{"compound": "ZnMn3Cr8S16", "space_group": "R3m", "method": "r²SCAN", "zz component of the Zn electric-field-gradient tensor in its principal axis system [×10²¹ V/m²]": 0.026, "zinc electric field gradient (EFG) asymmetry parameter": 0.00, "magnitude of the Zn quadrupole coupling constant [MHz]": 0.076, "max. NQR freq. (Zn) [MHz]": 0.023}
{"compound": "trigonal yttrium rhodium platinum germanide (YRhPt₂Ge₂)", "space_group": "#164", "method": "r²SCAN", "formation energy [eV/atom]": -0.87}
{"compound": "monoclinic Y₂PtAl intermetallic", "space_group": "#11", "method": "r²SCAN", "ħω_p (intraband, unscreened) [eV]": 3.00, "lowest principal unscreened plasma frequency [eV]": 2.20, "energy of the lowest plasmon mode [eV]": 13.16, "plasmonic figure of merit −ε′/ε″ at 633 nm": 0.46, "α_s (opaque sample) [%]": 42, "T_lum (film thickness 10 nm) [%]": 38}
{"compound": "tetragonal titanium palladium antimonide (TiPd₆Sb)", "space_group": "#123", "method": "r²SCAN", "mean Bader charge on titanium atoms [e]": 1.59, "mean Bader charge on palladium atoms [e]": -0.36, "mean Bader charge on antimony atoms [e]": 0.58}
{"compound": "orthorhombic cesium aluminum antimonide (Cs₃AlSb₂)", "space_group": "#72", "method": "r2SCAN+rVV10", "Al–Sb nearest-neighbor distance [Å]": 2.76, "d_NN(Cs–Cs) [Å]": 3.68, "Cs–Sb nearest-neighbor distance [Å]": 3.70}
{"compound": "tetragonal Pd₂PtZn intermetallic", "space_group": "#123", "method": "r²SCAN", "DOS(E_F) (with SOC) [per eV per atom]": 1.00}
{"compound": "tetragonal yttrium zirconium nitride (Y₂ZrN₃)", "space_group": "#139", "method": "r²SCAN", "remark": "metallic, and in good metals electrons carry most of the heat", "K/G": 1.35, "longitudinal wave velocity [km/s]": 7.82, "sound velocity v_T (shear mode) [km/s]": 4.78, "average acoustic velocity [km/s]": 5.27, "Debye temperature (Θ_D) [K]": 657, "amorphous limit of the lattice thermal conductivity [W/(m K)]": 1.7}
{"compound": "monoclinic barium silver copper chloride (BaAgCuCl₅)", "space_group": "#15", "method": "r2SCAN+U+rVV10", "formation energy [eV/atom]": -1.48}
{"compound": "triclinic C₁₉H₁₅N₃", "space_group": "#2", "method": "r2SCAN+rVV10 shifted to the HSE06 gap", "E_onset (direct absorption, α = 1/μm) [eV]": 3.79, "computed offset of the absorption onset above the band gap [eV]": 0.04, "E_onset (direct absorption, α = 10/μm) [eV]": 3.83, "optical absorption coefficient for vertical transitions at a wavelength of 589 nm [per μm]": 0.00, "theoretical maximum power conversion efficiency of a 0.5 μm thick solar cell from direct absorption [%]": 0.3}
{"compound": "rhombohedral cesium promethium thulium sulfide (Cs₄Pm₃TmS₈)", "space_group": "#166", "method": "r2SCAN+rVV10", "splitting of the top two valence bands [eV]": 0.00}
{"compound": "monoclinic RbBa₂P₅O₁₅", "space_group": "#7", "method": "r²SCAN", "mean Bader charge on rubidium atoms [e]": 0.91, "mean Bader charge on barium atoms [e]": 1.73, "mean Bader charge on phosphorus atoms [e]": 3.86, "mean Bader charge on oxygen atoms [e]": -1.58}
{"compound": "NbSe2", "space_group": "P63/mmc", "method": "r2SCAN+rVV10", "average Bader volume per Nb atom [Å^3]": 13.7, "average Bader volume per Se atom [Å^3]": 26.2}
{"compound": "FeNi3Pt4", "space_group": "I4/mmm", "method": "r²SCAN", "resistivity–mean free path product along the worst axis [×10⁻¹⁶ Ω m²]": 11.4, "spin polarisation of the current [%]": 52}
{"compound": "cubic ScTiNiIr intermetallic", "space_group": "#216", "method": "r²SCAN", "colour parameter L*": 71, "a* value": 5, "color parameter b*": 3, "C* value in CIELAB color space": 6}
{"compound": "monoclinic scandium hafnium zirconium nitride (ScHf₂Zr₃N₆)", "space_group": "#12", "method": "r²SCAN", "resistivity–mean free path product along the worst axis [×10⁻¹⁶ Ω m²]": 12.8}
{"compound": "NdGaO3", "space_group": "Pnma", "method": "r²SCAN", "remark": "4f levels left out", "energy above the convex hull [meV per atom]": 0.0, "mass per unit volume [g/cc]": 7.52, "lab value": "density 7.57 g/cm³ (orthorhombic, single crystal)"}
{"compound": "orthorhombic La₄Rh₃Zn intermetallic", "space_group": "#25", "method": "r²SCAN", "second-order elastic constant C11 [GPa]": 93.9, "second-order elastic constant C12 [GPa]": 57.2, "second-order elastic constant C13 [GPa]": 56.0, "second-order elastic constant C22 [GPa]": 74.2, "second-order elastic constant C23 [GPa]": 63.2, "second-order elastic constant C33 [GPa]": 71.8}
{"compound": "orthorhombic Ce₂Sn₅ intermetallic", "space_group": "#65", "method": "r²SCAN", "number of electrons in occupied 5p states per Sn atom": 2.4, "tin 5p band centre (filled states only, Fermi level at zero) [eV]": -2.59}
{"compound": "rhombohedral actinium niobium vanadium oxide (Ac₂NbVO₆)", "space_group": "#148", "method": "r2SCAN+U", "total magnetic moment per atom [μB/atom]": 0.20}
{"compound": "triclinic C₃₀H₂₈Co₂N₆O₁₀", "space_group": "#2", "method": "r2SCAN+rVV10", "K/G": 2.53, "longitudinal wave velocity [km/s]": 4.70, "sound velocity v_T (shear mode) [km/s]": 2.39, "average acoustic velocity [km/s]": 2.68, "Debye temperature (Θ_D) [K]": 380, "amorphous limit of the lattice thermal conductivity [W/(m K)]": 1.2}
{"compound": "rhombohedral Co₂Sn₃ intermetallic", "space_group": "#167", "system": "Mössbauer signal from 119Sn nuclei", "method": "r²SCAN", "isomer shift (IS) at the Sn site relative to CaSnO₃ or SnO₂ [mm/s]": 2.13, "quadrupolar splitting for Sn [mm/s]": -2.21, "zz component of the Sn electric-field-gradient tensor in its principal axis system [×10²¹ V/m²]": 25.5, "tin electric field gradient (EFG) asymmetry parameter": 0.53}
{"compound": "monoclinic Ba₃Mn₂Ge₄O₁₄", "space_group": "#5", "method": "r2SCAN+U", "total magnetic moment per atom [μB/atom]": 0.35}
{"compound": "tetragonal V₂CrPt₉ intermetallic", "space_group": "#123", "method": "r²SCAN", "DOS(E_F) [per eV per atom]": 0.89}
{"compound": "Ba2VO2F5", "space_group": "P-1", "method": "r²SCAN", "effective electron mass along a direction 13° from [010] [mₑ]": 27}